DFT results

Crystal & Symmetry & Case & Method & Remark & Result & observed \\
\hline
Ta2WCu & P4/mmm & - & r2SCAN meta-GGA & - & directionally averaged resistivity–mean free path product 9.486 10⁻¹⁶ Ω m²; in-plane ρ0 × λ (⊥ c) 10.21 10⁻¹⁶ Ω m²; ρλ figure of merit for c-axis transport 8.304 10⁻¹⁶ Ω m²; Voigt-Reuss-Hill Poisson ratio ν_VRH 0.367; speed of sound (longitudinal, polycrystalline) 4.382 km/s; S-wave velocity of the polycrystalline material 2.008 km/s & - \\
ordered Ta0.5Nb0.5C & P-4m2 & - & DFT (PBEsol) & - & directionally averaged resistivity–mean free path product 10.14 10⁻¹⁶ Ω m²; in-plane ρ0 × λ (⊥ c) 9.926 10⁻¹⁶ Ω m²; ρλ figure of merit for c-axis transport 10.61 10⁻¹⁶ Ω m²; Voigt-Reuss-Hill Poisson ratio ν_VRH 0.351; speed of sound (longitudinal, polycrystalline) 6.050 km/s; S-wave velocity of the polycrystalline material 2.897 km/s & - \\
hexagonal close-packed lutetium & - & - & r2SCAN meta-GGA & - & directionally averaged resistivity–mean free path product 10.14 10⁻¹⁶ Ω m²; in-plane ρ0 × λ (⊥ c) 15.46 10⁻¹⁶ Ω m²; ρλ figure of merit for c-axis transport 6.011 10⁻¹⁶ Ω m²; Voigt-Reuss-Hill Poisson ratio ν_VRH 0.233; speed of sound (longitudinal, polycrystalline) 2.951 km/s; S-wave velocity of the polycrystalline material 1.741 km/s & Poisson's ratio = 0.261 (298 K), longitudinal speed of sound = 2.765 km/s (293 K), transverse speed of sound = 1.574 km/s (293 K) \\
ZrVC2 & P4/mmm & - & DFT (PBEsol) & - & directionally averaged resistivity–mean free path product 10.61 10⁻¹⁶ Ω m²; in-plane ρ0 × λ (⊥ c) 12.69 10⁻¹⁶ Ω m²; ρλ figure of merit for c-axis transport 7.996 10⁻¹⁶ Ω m²; Voigt-Reuss-Hill Poisson ratio ν_VRH 0.215; speed of sound (longitudinal, polycrystalline) 8.867 km/s; S-wave velocity of the polycrystalline material 5.340 km/s & - \\
WHfC & P3m1 & - & r2SCAN meta-GGA & - & directionally averaged resistivity–mean free path product 56.03 10⁻¹⁶ Ω m²; in-plane ρ0 × λ (⊥ c) 56.68 10⁻¹⁶ Ω m²; ρλ figure of merit for c-axis transport 54.76 10⁻¹⁶ Ω m²; Voigt-Reuss-Hill Poisson ratio ν_VRH 0.281; speed of sound (longitudinal, polycrystalline) 5.321 km/s; S-wave velocity of the polycrystalline material 2.935 km/s & - \\
rhombohedral antimony & - & under biaxial strain of -2.25% in the (10-10) plane, other dimensions fixed & DFT (PBEsol) & - & directionally averaged resistivity–mean free path product 50.46 10⁻¹⁶ Ω m²; strain energy 10.50 meV/atom; avg. in-plane stress (+ = tension) -2.678 GPa & - \\
WZrN & P3m1 & - & DFT (PBEsol) & - & directionally averaged resistivity–mean free path product 13.33 10⁻¹⁶ Ω m²; in-plane ρ0 × λ (⊥ c) 13.74 10⁻¹⁶ Ω m²; ρλ figure of merit for c-axis transport 12.58 10⁻¹⁶ Ω m²; Voigt-Reuss-Hill Poisson ratio ν_VRH 0.283; speed of sound (longitudinal, polycrystalline) 5.957 km/s; S-wave velocity of the polycrystalline material 3.275 km/s & - \\
Al2CuIr & P4/mmm & - & DFT (PBEsol) & - & directionally averaged resistivity–mean free path product 12.61 10⁻¹⁶ Ω m²; in-plane ρ0 × λ (⊥ c) 16.80 10⁻¹⁶ Ω m²; ρλ figure of merit for c-axis transport 8.407 10⁻¹⁶ Ω m²; Voigt-Reuss-Hill Poisson ratio ν_VRH 0.302; speed of sound (longitudinal, polycrystalline) 5.448 km/s; S-wave velocity of the polycrystalline material 2.900 km/s & - \\
NiAs-type palladium antimonide & - & - & DFT (PBEsol) & - & directionally averaged resistivity–mean free path product 10.16 10⁻¹⁶ Ω m²; in-plane ρ0 × λ (⊥ c) 10.07 10⁻¹⁶ Ω m²; ρλ figure of merit for c-axis transport 10.36 10⁻¹⁶ Ω m²; Voigt-Reuss-Hill Poisson ratio ν_VRH 0.370; speed of sound (longitudinal, polycrystalline) 4.239 km/s; S-wave velocity of the polycrystalline material 1.926 km/s & - \\
Al2CuTi & P-6m2 & - & DFT (PBEsol) & - & directionally averaged resistivity–mean free path product 15.37 10⁻¹⁶ Ω m²; in-plane ρ0 × λ (⊥ c) 11.17 10⁻¹⁶ Ω m²; ρλ figure of merit for c-axis transport 61.90 10⁻¹⁶ Ω m²; Voigt-Reuss-Hill Poisson ratio ν_VRH 0.242; speed of sound (longitudinal, polycrystalline) 6.803 km/s; S-wave velocity of the polycrystalline material 3.971 km/s & - \\
AlCu2Ti & P4mm & - & DFT (PBEsol) & - & directionally averaged resistivity–mean free path product 10.43 10⁻¹⁶ Ω m²; in-plane ρ0 × λ (⊥ c) 10.78 10⁻¹⁶ Ω m²; ρλ figure of merit for c-axis transport 9.797 10⁻¹⁶ Ω m²; Voigt-Reuss-Hill Poisson ratio ν_VRH 0.349; speed of sound (longitudinal, polycrystalline) 5.678 km/s; S-wave velocity of the polycrystalline material 2.732 km/s & - \\
Nb2CuRu & P4/mmm & - & DFT (PBEsol) & - & directionally averaged resistivity–mean free path product 9.743 10⁻¹⁶ Ω m²; in-plane ρ0 × λ (⊥ c) 7.912 10⁻¹⁶ Ω m²; ρλ figure of merit for c-axis transport 18.14 10⁻¹⁶ Ω m²; Voigt-Reuss-Hill Poisson ratio ν_VRH 0.381; speed of sound (longitudinal, polycrystalline) 5.418 km/s; S-wave velocity of the polycrystalline material 2.374 km/s & - \\
AlCuAg2 & P3m1 & - & r2SCAN meta-GGA & - & directionally averaged resistivity–mean free path product 10.52 10⁻¹⁶ Ω m²; in-plane ρ0 × λ (⊥ c) 9.688 10⁻¹⁶ Ω m²; ρλ figure of merit for c-axis transport 12.69 10⁻¹⁶ Ω m²; Voigt-Reuss-Hill Poisson ratio ν_VRH 0.357; speed of sound (longitudinal, polycrystalline) 4.411 km/s; S-wave velocity of the polycrystalline material 2.078 km/s & - \\
Al2RhTa & P4/mmm & - & r2SCAN meta-GGA & - & directionally averaged resistivity–mean free path product 11.16 10⁻¹⁶ Ω m²; in-plane ρ0 × λ (⊥ c) 9.911 10⁻¹⁶ Ω m²; ρλ figure of merit for c-axis transport 14.93 10⁻¹⁶ Ω m²; Voigt-Reuss-Hill Poisson ratio ν_VRH 0.311; speed of sound (longitudinal, polycrystalline) 5.587 km/s; S-wave velocity of the polycrystalline material 2.927 km/s & - \\
NbCo2Al & P4/mmm & - & r2SCAN meta-GGA & - & directionally averaged resistivity–mean free path product 8.140 10⁻¹⁶ Ω m²; in-plane ρ0 × λ (⊥ c) 7.739 10⁻¹⁶ Ω m²; ρλ figure of merit for c-axis transport 9.079 10⁻¹⁶ Ω m²; Voigt-Reuss-Hill Poisson ratio ν_VRH 0.290; speed of sound (longitudinal, polycrystalline) 6.641 km/s; S-wave velocity of the polycrystalline material 3.613 km/s & - \\
Cu2AgRu & P3m1 & - & DFT (PBEsol) & - & directionally averaged resistivity–mean free path product 7.013 10⁻¹⁶ Ω m²; in-plane ρ0 × λ (⊥ c) 5.762 10⁻¹⁶ Ω m²; ρλ figure of merit for c-axis transport 12.39 10⁻¹⁶ Ω m²; Voigt-Reuss-Hill Poisson ratio ν_VRH 0.356; speed of sound (longitudinal, polycrystalline) 5.016 km/s; S-wave velocity of the polycrystalline material 2.371 km/s & - \\
Mo2Ta & P-3m1 & - & DFT (PBEsol) & - & directionally averaged resistivity–mean free path product 7.426 10⁻¹⁶ Ω m²; in-plane ρ0 × λ (⊥ c) 7.719 10⁻¹⁶ Ω m²; ρλ figure of merit for c-axis transport 6.901 10⁻¹⁶ Ω m²; Voigt-Reuss-Hill Poisson ratio ν_VRH 0.318; speed of sound (longitudinal, polycrystalline) 5.562 km/s; S-wave velocity of the polycrystalline material 2.873 km/s & - \\
PtRhRu2 & P4mm & - & r2SCAN meta-GGA & - & directionally averaged resistivity–mean free path product 4.546 10⁻¹⁶ Ω m²; in-plane ρ0 × λ (⊥ c) 3.897 10⁻¹⁶ Ω m²; ρλ figure of merit for c-axis transport 6.816 10⁻¹⁶ Ω m²; Voigt-Reuss-Hill Poisson ratio ν_VRH 0.262; speed of sound (longitudinal, polycrystalline) 5.981 km/s; S-wave velocity of the polycrystalline material 3.395 km/s & - \\
TaVC & P3m1 & - & DFT (PBEsol) & - & directionally averaged resistivity–mean free path product 26.20 10⁻¹⁶ Ω m²; in-plane ρ0 × λ (⊥ c) 27.51 10⁻¹⁶ Ω m²; ρλ figure of merit for c-axis transport 23.93 10⁻¹⁶ Ω m²; Voigt-Reuss-Hill Poisson ratio ν_VRH 0.281; speed of sound (longitudinal, polycrystalline) 6.151 km/s; S-wave velocity of the polycrystalline material 3.392 km/s & - \\
AgLiGe & P6_3/mmc & - & r2SCAN meta-GGA & - & directionally averaged resistivity–mean free path product 11.51 10⁻¹⁶ Ω m²; in-plane ρ0 × λ (⊥ c) 13.41 10⁻¹⁶ Ω m²; ρλ figure of merit for c-axis transport 8.970 10⁻¹⁶ Ω m²; Voigt-Reuss-Hill Poisson ratio ν_VRH 0.353; speed of sound (longitudinal, polycrystalline) 3.872 km/s; S-wave velocity of the polycrystalline material 1.843 km/s & - \\
NbTaSi & P3m1 & - & DFT (PBEsol) & - & directionally averaged resistivity–mean free path product 12.63 10⁻¹⁶ Ω m²; in-plane ρ0 × λ (⊥ c) 11.25 10⁻¹⁶ Ω m²; ρλ figure of merit for c-axis transport 16.71 10⁻¹⁶ Ω m²; Voigt-Reuss-Hill Poisson ratio ν_VRH 0.394; speed of sound (longitudinal, polycrystalline) 4.796 km/s; S-wave velocity of the polycrystalline material 2.009 km/s & - \\
NbZrC & R3m & - & DFT (PBEsol) & - & directionally averaged resistivity–mean free path product 10.92 10⁻¹⁶ Ω m²; in-plane ρ0 × λ (⊥ c) 12.33 10⁻¹⁶ Ω m²; ρλ figure of merit for c-axis transport 8.883 10⁻¹⁶ Ω m²; Voigt-Reuss-Hill Poisson ratio ν_VRH 0.383; speed of sound (longitudinal, polycrystalline) 5.657 km/s; S-wave velocity of the polycrystalline material 2.464 km/s & - \\
ordered Ta0.5Nb0.5 & P4/nmm & - & r2SCAN meta-GGA & - & directionally averaged resistivity–mean free path product 4.543 10⁻¹⁶ Ω m²; in-plane ρ0 × λ (⊥ c) 4.589 10⁻¹⁶ Ω m²; ρλ figure of merit for c-axis transport 4.455 10⁻¹⁶ Ω m²; Voigt-Reuss-Hill Poisson ratio ν_VRH 0.389; speed of sound (longitudinal, polycrystalline) 4.449 km/s; S-wave velocity of the polycrystalline material 1.899 km/s & - \\
CoRuSi2 & P4/mmm & - & DFT (PBEsol) & - & directionally averaged resistivity–mean free path product 12.15 10⁻¹⁶ Ω m²; in-plane ρ0 × λ (⊥ c) 9.806 10⁻¹⁶ Ω m²; ρλ figure of merit for c-axis transport 23.26 10⁻¹⁶ Ω m²; Voigt-Reuss-Hill Poisson ratio ν_VRH 0.343; speed of sound (longitudinal, polycrystalline) 6.893 km/s; S-wave velocity of the polycrystalline material 3.368 km/s & - \\
breithauptite (nickel antimonide) & P6_3/mmc & - & DFT (PBEsol) & - & directionally averaged resistivity–mean free path product 9.738 10⁻¹⁶ Ω m²; in-plane ρ0 × λ (⊥ c) 9.501 10⁻¹⁶ Ω m²; ρλ figure of merit for c-axis transport 10.25 10⁻¹⁶ Ω m²; Voigt-Reuss-Hill Poisson ratio ν_VRH 0.310; speed of sound (longitudinal, polycrystalline) 4.791 km/s; S-wave velocity of the polycrystalline material 2.513 km/s & - \\
NbZrCN & P3m1 & - & DFT (PBEsol) & - & directionally averaged resistivity–mean free path product 21.37 10⁻¹⁶ Ω m²; in-plane ρ0 × λ (⊥ c) 29.03 10⁻¹⁶ Ω m²; ρλ figure of merit for c-axis transport 13.98 10⁻¹⁶ Ω m²; Voigt-Reuss-Hill Poisson ratio ν_VRH 0.261; speed of sound (longitudinal, polycrystalline) 8.068 km/s; S-wave velocity of the polycrystalline material 4.587 km/s & - \\
W2TaCu & P4mm & - & DFT (PBEsol) & - & directionally averaged resistivity–mean free path product 16.99 10⁻¹⁶ Ω m²; in-plane ρ0 × λ (⊥ c) 16.92 10⁻¹⁶ Ω m²; ρλ figure of merit for c-axis transport 17.12 10⁻¹⁶ Ω m²; Voigt-Reuss-Hill Poisson ratio ν_VRH 0.316; speed of sound (longitudinal, polycrystalline) 4.866 km/s; S-wave velocity of the polycrystalline material 2.525 km/s & - \\
Al2CuPt & P4/mmm & - & DFT (PBEsol) & - & directionally averaged resistivity–mean free path product 9.705 10⁻¹⁶ Ω m²; in-plane ρ0 × λ (⊥ c) 10.03 10⁻¹⁶ Ω m²; ρλ figure of merit for c-axis transport 9.115 10⁻¹⁶ Ω m²; Voigt-Reuss-Hill Poisson ratio ν_VRH 0.366; speed of sound (longitudinal, polycrystalline) 4.960 km/s; S-wave velocity of the polycrystalline material 2.278 km/s & - \\
Y2B & R-3m & - & r2SCAN meta-GGA & doubtful & directionally averaged resistivity–mean free path product 16.52 10⁻¹⁶ Ω m² & - \\
VWC2 & P-3m1 & - & DFT (PBEsol) & - & directionally averaged resistivity–mean free path product 7.845 10⁻¹⁶ Ω m²; in-plane ρ0 × λ (⊥ c) 7.965 10⁻¹⁶ Ω m²; ρλ figure of merit for c-axis transport 7.615 10⁻¹⁶ Ω m²; Voigt-Reuss-Hill Poisson ratio ν_VRH 0.235; speed of sound (longitudinal, polycrystalline) 7.643 km/s; S-wave velocity of the polycrystalline material 4.496 km/s & - \\
ordered Hf0.5Ti0.5N & R3m & - & DFT (PBEsol) & - & directionally averaged resistivity–mean free path product 12.78 10⁻¹⁶ Ω m²; in-plane ρ0 × λ (⊥ c) 12.91 10⁻¹⁶ Ω m²; ρλ figure of merit for c-axis transport 12.54 10⁻¹⁶ Ω m²; Voigt-Reuss-Hill Poisson ratio ν_VRH 0.315; speed of sound (longitudinal, polycrystalline) 6.309 km/s; S-wave velocity of the polycrystalline material 3.278 km/s & - \\
MoSiC2 & R3m & - & DFT (PBEsol) & - & directionally averaged resistivity–mean free path product 18.95 10⁻¹⁶ Ω m²; in-plane ρ0 × λ (⊥ c) 15.18 10⁻¹⁶ Ω m²; ρλ figure of merit for c-axis transport 37.68 10⁻¹⁶ Ω m²; Voigt-Reuss-Hill Poisson ratio ν_VRH 0.308; speed of sound (longitudinal, polycrystalline) 8.137 km/s; S-wave velocity of the polycrystalline material 4.285 km/s & - \\